1. HoZn3 in Pnma: r²SCAN reflectance (450 nm) 55 %, reflectance (550 nm) 54 %, reflectance (633 nm) 56 %, reflectance (650 nm) 57 %
2. Pd₆GaAl in P4/mmm: r²SCAN reflectance (450 nm) 62 %, reflectance (550 nm) 65 %, reflectance (633 nm) 62 %, reflectance (650 nm) 62 %
3. Ta₂PdS₆ in C2/m: r²SCAN+rVV10 reflectance (450 nm) 32 %, reflectance (550 nm) 34 %, reflectance (633 nm) 32 %, reflectance (650 nm) 32 %
4. FrZnSbTe₃ in Cmcm: r²SCAN+rVV10 reflectance (450 nm) 39 %, reflectance (550 nm) 45 %, reflectance (633 nm) 41 %, reflectance (650 nm) 41 %